Formula, Case, Method, Remark, Result
amorphous InGaZnO4 (cooled at 270 K/ps), "O atom (bonded to 1 In, 1 Ga and 1 Zn at 1.86 to 2.09 Å), defect-free, quenched sample 1", HSE06 on r²SCAN geometries, such values missed their lab check; a learned potential made the glass, C_Q (e²qQ/h) of ¹⁷O 5.55 MHz
a-In–Ga–Zn–O with cation ratio In:Ga:Zn = 2:1:1, "O atom (bonded to 1 In, 1 Ga and 1 Zn; 2.67 Å from the defect) at interstitial H (charge +1; as a hydroxyl; nearest metals In at 2.6 Å, In at 2.8 Å, In at 2.8 Å, In at 3.0 Å and Ga at 3.1 Å)", r2SCAN, such values missed their lab check; a learned potential made the glass, C_Q (e²qQ/h) of ¹⁷O 5.65 MHz; quadrupolar asymmetry parameter ηQ 0.31
a-In–Ga–Zn–O with cation ratio In:Ga:Zn = 10:1:1, "O atom (bonded to 3 In and 1 Zn at 1.99 to 2.28 Å) (the higher in coupling of 2 such), quenched structure 2, no defects", HSE06 on r²SCAN geometries, such values missed their lab check; a learned potential made the glass, C_Q (e²qQ/h) of ¹⁷O 2.58 MHz
a-In–Ga–Zn–O with cation ratio In:Ga:Zn = 1:1:2, "O atom (bonded to 1 Ga and 2 Zn; to 1 Ga and 3 Zn without the defect; 1.61 Å from the defect) at interstitial H (charge +1; as a hydroxyl; nearest metals Zn at 2.2 Å, Zn at 2.4 Å, Zn at 2.5 Å, Ga at 2.5 Å and In at 2.7 Å)", HSE06 on r²SCAN geometries, such values missed their lab check; a learned potential made the glass, C_Q (e²qQ/h) of ¹⁷O 4.30 MHz
a-In–Ga–Zn–O with cation ratio In:Ga:Zn = 4:2:3, "O atom (bonded to 3 In and 1 Zn at 2.10 to 2.34 Å), quenched structure 2, no defects", HSE06 on r²SCAN geometries, such values missed their lab check; a learned potential made the glass, C_Q (e²qQ/h) of ¹⁷O 4.76 MHz
a-Ga2O3, "O atom (bonded to 4 Ga at 1.87 to 2.32 Å), quenched structure 4, no defects", r2SCAN, such values missed their lab check; a learned potential made the glass, C_Q (e²qQ/h) of ¹⁷O 3.70 MHz; quadrupolar asymmetry parameter ηQ 0.89
a-In2O3, "O atom (bonded to 4 In at 2.09 to 2.28 Å), quenched structure 1, no defects", LAK on r²SCAN geometries, such values missed their lab check; a learned potential made the glass, C_Q (e²qQ/h) of ¹⁷O 2.29 MHz
a-In-Ga-O (cation ratio In:Ga = 1:1), "O atom (bonded to 3 In; 3.11 Å from the defect) at interstitial H (charge -1; as a hydroxyl; nearest metals Ga at 2.6 Å, In at 2.6 Å, In at 2.6 Å, In at 2.7 Å and In at 3.2 Å)", LAK on r²SCAN geometries, "such values missed their lab check; a learned potential made the glass; it may ionize in a larger cell; metals trap two of the electrons, and in HSE06 such forms are almost never as stable as charge +1; the sign means little, as η is near 1", C_Q (e²qQ/h) of ¹⁷O 3.25 MHz
a-In–Ga–Zn–O with cation ratio In:Ga:Zn = 1:2:1, "O atom (bonded to 1 In and 2 Ga; 3.36 Å from the defect) at an O vacancy (charge 0; the missing O was bonded to 3 Ga; nearest metals Ga at 1.5 Å, Ga at 1.7 Å, Ga at 2.6 Å, Ga at 3.4 Å and Zn at 3.4 Å)", HSE06 on r²SCAN geometries, such values missed their lab check; a learned potential made the glass, C_Q (e²qQ/h) of ¹⁷O 4.91 MHz